Computed values

formula & space group & system & method & remark & result \\
\hline
Ir(cyclo[CH2CHCHCHCHCH])(MeCp) adsorbed on Ir(111) & - & - & optB88-vdW//rev-vdW-DF2 & the same calculation in rev-vdW-DF2 missed its lab check & formation energy (against Ir(s), CH4(g) and H2(g)) 10.19 eV \\
rearranged surface-fluorinated wz-ZnO(10-10) slab bearing F, with a further 2 F substituted for each of 2.2 O atoms per nm² & - & removal of one surface atom as ZnF2(g), 1.34 nm² supercell & RPBE//r2SCAN+rVV10 & not checked against measurements; a rebuilt layer, which a real surface needn't reach; an upper bound & removal energy (at the easiest site found, with any ligands taken from the surface) 1.78 eV \\
reaction Pt(cyclo[CH2CH2CHCHCH2CHCHCH])(CH3)2* → Pt(CH3)2* + cyclo[CH2CH2CHCHCH2CHCHCH]* on Si-terminated PtSi(011) (axes b < a < c) & - & - & harmonic transition-state theory on RPBE//rev-vdW-DF2 & the saddle is mainly another motion than the bond's breaking & log10 of the forward rate constant in s⁻¹ (200 °C) 3.3; log10 of the forward rate constant in s⁻¹ (300 °C) 5.1; log10 of the forward rate constant in s⁻¹ (400 °C) 6.3 \\
the gas-phase reaction RuCl2(CO)3 → RuCl2(CO)2 + CO & - & - & a collision-limit estimate on ωB97M-V//PBE0-D3(BJ) with Lindemann falloff & not checked against measurements & log10 of an upper bound on the rate constant in s⁻¹ (300 °C, in 100 Pa of N2) 4.4 \\
interstitial H near the interface of SiO2 on the polar faces of 4H-SiC & - & 0.3 Å into the amorphous SiO2 from interface 2, the C face, (000-1), of 4H-SiC against SiO2, bonded to 1 C + 1 Si at charge +1, bonded to 1 Si at charge -1 & TASK & one site in one model; not converged with the cell's size; its depth differs with its charge; the same calculation in HSE06 missed its lab check & effective correlation energy U (charge 0) 0.54 eV \\
gas-phase EI fragmentation ZrFCl2 + e⁻ → [ZrCl2]⁺ + F + 2e⁻ & - & - & B2GP-PLYP-D3(BJ)//ωB97X-D3(BJ) & not checked against measurements & thermochemical threshold energy at 0 K 14.05 eV \\
intermetallic NiAl & Pm-3m, #221 & interstitial H diffusion, rate-limiting transition state for 3D diffusion, H with 1 Ni and 2 Al neighbors & r²SCAN & - & Bader charge of H -0.69 e; Bader volume of H 4.5 Å³ \\
neutral Co atom interacting with a second neutral Co atom in vacuum & - & lowest-lying state found, classical elastic scattering, repulsive part of the interaction, vs. relative kinetic energy & scalar-relativistic MP2 & not checked against measurements; far from CCSD(T), as second order isn't enough & momentum-transfer cross section (at 100 eV) 3.00 Å²; momentum-transfer cross section (at 300 eV) 1.91 Å²; momentum-transfer cross section (at 1000 eV) 1.05 Å²; momentum-transfer cross section (at 3000 eV) 0.559 Å² \\